Formula & Symmetry & Method & Result \\
\hline
PdNi2Mg8 & C2/m & DFT-r2SCAN & B0 54 GPa \\
SnInRh & F-43m & DFT-r2SCAN & average net Bader charge per Rh atom -1.02 e; average net Bader charge per In atom 0.59 e; average net Bader charge per Sn atom 0.43 e \\
PbPa2O6 & P-3m1 & DFT-r2SCAN & 5f orbital population per Pa atom (occupied states) 1.5; occupied Pa 5f band center relative to the valence band maximum -2.34 eV; 2p orbital population per O atom (occupied states) 4.6; occupied O 2p band center relative to the valence band maximum -2.70 eV \\
copper selenate (CuSeO4) & C2/c & r²SCAN shifted to the HSE06 gap & direct-transition absorption onset at α = 1 × 10⁴ cm⁻¹ 4.60 eV; computed absorption onset relative to the band gap 0.70 eV; direct-transition absorption onset at α = 10 × 10⁴ cm⁻¹ 4.76 eV; direct absorption coefficient at 589 nm 0.00 per μm; ideal PCE at 0.5 μm absorber thickness (direct transitions only) 0.0 % \\